{"compound": "Ruddlesden-Popper Sr4Sn3O10", "system": "stress-free, space group P21/c, the ideal Ruddlesden-Popper cell's axes a ≤ b", "method": "r²SCAN+rVV10", "remark": "not checked against measurements; the Ruddlesden-Popper cell can't hold tilts that may lower it", "average bond angle at the anions bridging octahedra [°]": 159.9, "maximum deviation of the cell angles from 90° [°]": 0.2}
{"compound": "perovskite CaTiO3 where K substitutes for 1 Ca and Nb substitutes for 1 Ti, per 8 formula units", "system": "one SQS supercell relaxed to zero stress, P1 symmetry, pseudocubic a ≤ b ≤ c", "method": "LDA", "remark": "not checked against measurements; the perovskite cell's tilts and polarity may come from its cation order", "average bond angle at the anions bridging octahedra [°]": 155.0, "maximum deviation of the cell angles from 90° [°]": 0.9}